Calculated properties

Q: What does PET-OMat-S (machine-learned potential) give for Mo3Se2S2 [C2/m] (remark: without LO-TO splitting)?
A: The highest Γ-point phonon frequency is 397 cm-1.

Task: estimate the r²SCAN result for Cd2In2O5 [R3m].
Answer: V/N 14.8 A^3/atom

Task: estimate the HSE03+SOC result for Ag2Pd5Te [I4mm].
Answer: V/N 16.6 A^3/atom

Q: What does MACE-MPA-0 (machine-learned potential) give for Al3Rh6Y2B [P-6m2]?
A: The formation enthalpy is -0.81 eV atom⁻¹.

Q: What does PBEsol give for cubic In2Ge2O7 (+1.5% (111) biaxial strain, out-of-plane dimension fixed)?
A: The effective mass of electrons is 0.17 mₑ.

Q: What does HSEsol give for Rh2Al2WNb [Imm2]?
A: The calculated energy band gap is 0.00 eV.

Q: What does PBEsol give for ZrHf3N4 [Pm-3m]?
A: The V/N is 11.4 A^3/atom.

Q: What does optB86b-vdW give for Zn2HgCdTe4 [Cm] (remark: doubtful: it includes the strain energy of another functional's geometry)?
A: The formation enthalpy is -0.29 eV atom⁻¹.